DFT results

r²SCAN+rVV10 predicts that Cs9Sc20S32 in P-3m1 has a formation energy from the elements of -2.07 eV atom⁻¹.
r²SCAN+rVV10 gives Mo3N5 in Cmcm a net magnetization of 0.00 μB/atom.
DFT (r2SCAN) gives Sc2GeTe in P4/nmm a shear modulus of elasticity of 32 GPa and an E of 82 GPa.
r²SCANh predicts that K3NiS2 in R-3c has a formation energy from the elements of -1.07 eV atom⁻¹.
DFT (r2SCAN) predicts that a neutral Nb vacancy in Na3Sr2NbO6 in Fddd (Nb-rich) has a formation enthalpy of 15.55 eV.
DFT (r2SCAN) gives La2WMoSb2O12 in P21 a calculated smallest direct band-gap energy Eg,dir of 3.02 eV.
DFT (r2SCAN) predicts that Ir3InN in Pm-3m has a crystal density of 16.61 g cm⁻³, a cohesive energy of 5.20 eV atom⁻¹ and a N(EF) of 0.926 per eV per atom.
RPBE gives the (100) face of epsilon-Ag3Sn in Pmmn a surface energy σ of 0.43 J m-2.
hybrid DFT (HSE06) gives HgAl2Te4 in I-4 a calculated smallest direct band-gap energy Eg,dir of 1.96 eV.
DFT (r2SCAN) predicts that ScInS2 in R-3m has a bulk modulus B of 53 GPa.
r²SCANh gives CaZr22MoO24N16 in Pm a cell volume per atom of 14.3 A^3/atom.
DFT (r2SCAN) predicts that HfMnAs in Pnma has a crystal density of 10.71 g cm⁻³, an energy relative to the most stable decomposition products of 5 meV per atom, a cohesive energy of 4.92 eV atom⁻¹ and a N(EF) of 0.56 per eV per atom.
DFT-PBEsol gives the (11-23) face of Ni2TaSi in P6_3/mmc (no spin) a surface energy σ of 2.78 J m-2.
DFT (r2SCAN) gives orthorhombic GeSe a net magnetization of 0.00 μB/atom.
the study of adsorption in HSE06 (starting from r²SCAN's structures) predicts that the (100) face of Ca3CdO4 in I4/mmm (remark: at this coverage) has a ΔE_H* (HSE06) of 0.62 eV.
DFT (r2SCAN) gives the (01-11) face of Ti2Re in P-3m1 a surface energy σ of 2.44 J m-2.
r²SCAN+rVV10 gives Cu2Cd3Zn4GeS10 in Pmm2 a bulk modulus B of 74 GPa.
hybrid DFT (HSE06) gives CaCd2Si2I6F8 in P-3 a calculated smallest direct band-gap energy Eg,dir of 3.93 eV and a calculated electronic band gap Eg with SOC included of 3.53 eV.
hybrid DFT (HSE06) predicts that OsSeS in R3 has a calculated smallest direct band-gap energy Eg,dir of 0.84 eV and a calculated electronic band gap Eg with SOC included of 0.45 eV.
DFT (r2SCAN) predicts that the (120) face of Li2CuAl3Ge6N12 in Pc (remark: may be polar) has a surface energy σ of 1.97 J m-2.
DFT (r2SCAN) gives TiRu3Ga3 in Cmcm a cell volume per atom of 13.9 A^3/atom.
hybrid DFT (HSE06) gives LiAl5Sb5I in R3m a calculated band-gap energy of 1.43 eV.
DFT (r2SCAN) gives Ba7LaZn4W4O24 in P-43m a shear modulus of elasticity of 61 GPa and an E of 159 GPa.
DFT (r2SCAN) gives MgSc4Al6O16 in Cm a cell volume per atom of 11.1 A^3/atom.
r²SCAN (on a learned potential's structures, which DFT didn't relax again where its forces were small, with any size correction from that potential's own relaxations) gives Al2TiO5 in Pnma (ion: H, by: interstitial, directions: 1) an interstitial H migration barrier along the lowest-energy path of 0.32 eV.
r²SCAN+rVV10 gives Bi31CmO16Se32 in P4mm a cell volume per atom of 23.9 A^3/atom.
r²SCAN+rVV10 gives Li2Bi2TeSe3 in R-3m a crystal density of 6.50 g cm⁻³ and a cohesive energy of 3.11 eV atom⁻¹.
DFT (r2SCAN) gives Hf2Ti3N4 in P-3m1 a formation energy from the elements of -1.73 eV atom⁻¹.
DFT (r2SCAN) predicts that Nb5B6 in Cmmm has a formation energy from the elements of -0.85 eV atom⁻¹.
r²SCAN+rVV10 predicts that BaAl2As2 in P21/c has a formation energy from the elements of -0.87 eV atom⁻¹.
DD-RSH-CAM with spin-orbit coupling gives Ca3BiI3 in Pmmm a calculated band-gap energy of 1.96 eV.
r²SCAN+U gives the (011) face of Co2(SeO3)F2 in Pnma an ionization potential of 6.64 eV.